DFT results

Task: estimate the r²SCAN+rVV10 result for WSeTe on MoTeS (remark: unreliable, as it has next to no gap).
Answer: areal binding energy 18.5 meV/Å², separation between the two sheets 3.59 Å and interlayer dipole step -0.357 eV

Task: estimate the HSE result for BeCdSn2P4 in I-4.
Answer: computed Eg^dir 1.59 eV and bandgap calculated with spin–orbit coupling (SOC) 1.55 eV

Task: estimate the r²SCAN+rVV10 result for the tetragonal NiSi3P4(100)/orthorhombic Rb2PtS2(001) interface.
Answer: interfacial work of separation 0.402 J/m^2, smallest cross-interface atomic separation 3.23 Å and dipole potential step across the interface 3.10 eV

Task: estimate the r²SCAN+rVV10 result for the orthorhombic CuTe(001)/cubic InP(110) interface (remark: this method failed a lab check: work of separation).
Answer: interfacial work of separation 0.245 J/m^2

Q: What does r²SCAN+rVV10 with HSE06 band edges give for a face-centered cubic Ag(111) contact on rhombohedral MgAl2Se4(0001) (remark: this method failed a lab check: a barrier's change between two metals on one substrate)?
A: The n-type Schottky barrier height is 0.245 eV and the p-type Schottky barrier height is 1.71 eV.

Task: estimate the r²SCAN+rVV10 result for an In2Se3-up/PbI2 heterobilayer.
Answer: areal binding energy 10.1 meV/Å², separation between the two sheets 3.60 Å and interlayer dipole step 0.110 eV

Task: estimate the r²SCAN+rVV10 result for the GaSe(0001) (P63/mmc)/orthorhombic MgGeN2(100) interface.
Answer: interfacial work of separation 0.369 J/m^2, smallest cross-interface atomic separation 3.14 Å and dipole potential step across the interface -0.00702 eV

Task: estimate the r²SCAN+rVV10 result for the bct In(110)/cubic GaP(100) interface.
Answer: smallest cross-interface atomic separation 2.53 Å and dipole potential step across the interface -0.502 eV

Q: What does r²SCAN+rVV10 with HSE06 band edges give for a film of tetragonal BaWO4(001) on tetragonal ZnCN2(100)?
A: The valence band offset ΔEv (positive if lower in the substrate) is -1.49 eV and the conduction band offset ΔEc (positive if lower in the substrate) is -0.196 eV.

Q: What does r²SCAN+rVV10 with HSE06 band edges give for a film of monoclinic InTaO4(010) on rhombohedral InBO3(10-11)?
A: The valence band offset ΔEv (positive if lower in the substrate) is 0.308 eV and the conduction band offset ΔEc (positive if lower in the substrate) is 0.908 eV.

Q: What does r²SCAN+rVV10 give for the sulvanite-type Cu3TaTe4(110)/tetragonal CuGaSe2(101) interface?
A: The interfacial work of separation is 0.561 J/m^2, the smallest cross-interface atomic separation is 2.28 Å and the dipole potential step across the interface is -0.822 eV.

Q: What does r²SCAN+rVV10 with HSE06 band edges give for P4/mmm CoPt(100) on F-43m SiC(110) (remark: this method failed a lab check: a barrier's change between two metals on one substrate)?
A: The n-type Schottky barrier height is 0.823 eV and the p-type Schottky barrier height is 1.40 eV.

Task: estimate the r²SCAN+rVV10 with HSE06 band edges result for a film of InSe(0001) (P63/mmc) on tetragonal BaMoO4(101).
Answer: valence band offset ΔEv (positive if lower in the substrate) 1.25 eV and conduction band offset ΔEc (positive if lower in the substrate) -3.15 eV

Q: What does r²SCAN give for a solid solution of thallium in copper at a temperature of 400 K?
A: The intergranular segregation free energy is -0.750 eV, the lowest site segregation energy ΔE_seg is -1.13 eV and the volume misfit of the solute atom is 12.2 Å^3.

Q: What does r²SCAN with HSE06 band edges give for LaW on amorphous ZrO2 (remark: a learned potential made the glass; doubtful)?
A: The p-type Schottky barrier height is 4.39 eV.

Task: estimate the r²SCAN+rVV10 with HSE06 band edges result for PtS2 on In2Se3-oct.
Answer: conduction band offset ΔEc (positive if lower in the bottom layer) 1.10 eV